First-principles data

With RPBE//rev-vdW-DF2, we obtain for the elementary step SiCl3CH3* → CH3* + SiCl3* over (Ni,Si)-terminated NiSi(010) indexed with b < a < c (remark: a lower path, on which other bonds change too, may exist; only an estimate, as no saddle converged; the reactant is unbound in this method, so this means little) an activation energy from the adsorbed reactant of 2.12 eV. Calculations on adsorbed SiCl4 on Si-terminated Mo3Si(110) carrying 11.8 pre-adsorbed N per nm² (supercell area of 1.35 nm²) with r2SCAN+rVV10//rev-vdW-DF2 (remark: the same calculation in rev-vdW-DF2 missed its lab check on clean surfaces; the surface itself rearranges; the layer rearranges into a lower form than its reference; may include a further rebuilding of the surface) yield a surface binding energy of the adsorbate, Eb (negative if bound) of -0.57 eV and a ΔΔE_ads vs. clean surface (positive = weaker binding) of -0.09 eV. Calculations on C_O in the TiN(001)/a-Al2O3/TiN(001) stack with 5.2 excess O per nm² (N = 8.6×10¹³ cm⁻², a-Al2O3 site coordinated to 3 Al, 8.7 Å from the electrode's outermost plane at interface 1) with DFT (r2SCAN) (remark: one site in one model; includes another atom's leaving its site; includes a wider rearrangement of the stack; a lone defect's would differ; not checked against measurements) yield an E_form at the electrode EF vs. graphite and molecular O2 of 8.55 eV. Calculations on the band of the bend of NH bonded to C and Si (the lower in wavenumber of 2 such; one mode per cell) at the reacting site before the step O-H* + O-SiH2(NHtBu)* → (O)2SiH2* + tBuNH2 (earlier: SiH2(NHtBu)2 binds at O-H and loses NHtBu as tBuNH2) on amorphous InGaZnO4 with 6.9 OH per nm² (1.2 nm² cell) with r2SCAN+rVV10 (remark: not checked against measurements; one small patch, and a learned potential made the glass) yield an IIR per cell (E ⊥ surface) of 0.0 km/mol.